Rb2KAt3(11-20) surface in P-3m1, trigonal (d_slab = 7.8 Å) was studied in rev-vdW-DF2, where its conduction band minimum below the vacuum level equals 2.54 eV.
Within HSEsol, an atomically thin sheet of boron monoselenide is found to have a conduction band minimum below the vacuum level of 2.55 eV.
Within DFT-HSE06, Rb2Pt3S4(110) surface in Fmmm, orthorhombic (d_slab = 5.5 Å) is found to have a conduction band minimum below the vacuum level of 2.59 eV.
KNa2P(010) surface in Pmmn, orthorhombic (d_slab = 6.4 Å) was studied in DFT-PBEsol, where its conduction band minimum below the vacuum level equals 2.28 eV.
Within DFT-PBEsol, KScO2(11-20) surface in P63/mmc, hexagonal (d_slab = 8.0 Å) is found to have a conduction band minimum below the vacuum level of 0.95 eV.
Within DFT-HSE06, SrHOI(11-20) surface in P63mc, hexagonal (d_slab = 4.2 Å) is found to have a conduction band minimum below the vacuum level of 1.83 eV.
Cs2PoI6(111) surface in Fm-3m, cubic (d_slab = 6.8 Å) was studied in DFT-r2SCAN, where its conduction band minimum below the vacuum level equals 3.92 eV.
InGaTe2(101) surface in I4/mcm, tetragonal (d_slab = 7.8 Å) was studied in DFT-r2SCAN, where its conduction band minimum below the vacuum level equals 3.97 eV.
Cd2Zn3S4Se(100) surface in Imm2, orthorhombic (d_slab = 3.9 Å) was studied in DFT-PBEsol, where its conduction band minimum below the vacuum level equals 3.58 eV.
An atomically thin sheet of SnGeSe4 in P2/m, monoclinic (layer number N = 1) was studied in DFT (LDA), where its conduction band minimum below the vacuum level equals 5.57 eV.
NaNiO6I(11-20) surface in P312, trigonal (d_slab = 7.4 Å) was studied in DFT-r2SCAN, where its conduction band minimum below the vacuum level equals 6.32 eV.
LiYS2(101) surface in I41/amd, tetragonal (d_slab = 9.7 Å) was studied in DFT (LDA), where its conduction band minimum below the vacuum level equals 3.70 eV.
Within GAM, an atomically thin sheet of PbSnSSe in Pm, monoclinic (2L) (remark: doubtful) is found to have a conduction band minimum below the vacuum level of 4.73 eV.
A (010) film of MgTe (about 14 Å thick, with Se for the outermost Te) was studied in DFT-HSE06, where its conduction band minimum below the vacuum level equals 3.26 eV.
Within DFT-HSE06, the (11-20) surface of BaNbRhO6 in P312 (7.9 Å film) is found to have a conduction band minimum below the vacuum level of 5.34 eV.
The (100) surface of CdZn4S3Se2 in I-4m2 (7.8 Å film) was studied in DFT-PBEsol, where its conduction band minimum below the vacuum level equals 3.90 eV.